Simulation summary

2H-MoS$_2$ (P6$_3$/mmc, No. 194), Sc atom occupying a Mo lattice site, site fraction 1/8 | PBE+D3(BJ) (remark: doubtful: the moment doesn't fit the electron count, so bands are partly filled on this k-mesh) | calculated maximum bandgap in the neighbourhood of the Fermi energy: 0.264 eV | calculated electronic gap between occupied and empty levels: 0.000 eV
Al2AsSb (F-43m), Si substituting for As, 12.5% Si | LDA | calculated maximum bandgap in the neighbourhood of the Fermi energy: 0.400 eV | calculated electronic gap between occupied and empty levels: 0.000 eV